First-principles data

diamond-cubic Ge (Fd-3m, No. 227), Mn in an interstitial position (Mn_i), at the measured lattice, charge +2, spin 5/2, about Td symmetry, nucleus: Ge with 4 Ge at 2.44 to 2.45 Å, 5.02 Å from the atom with the most spin, mean of 4 alike
functional: r2SCAN on HSE06 geometries
remark: the isotropic part lacks core polarization
a_iso(⁷³Ge): -1.37 MHz
anisotropic ⁷³Ge hyperfine coupling constant b (A∥ = a + 2b): -0.28 MHz

rutile GeO2, Al-for-Ge substitution adjacent to an O vacancy defect (AlGe–VO), charge 0, spin 1/2, about C2v symmetry, nucleus: Ge with 5 O at 1.83 to 1.90 Å, with the most spin, mean of 2 alike
functional: PBEsol on HSE06 geometries
remark: this charge is never the stable one; the isotropic part lacks core polarization
a_iso(⁷³Ge): -208 MHz
anisotropic ⁷³Ge hyperfine coupling constant b (A∥ = a + 2b): -5.84 MHz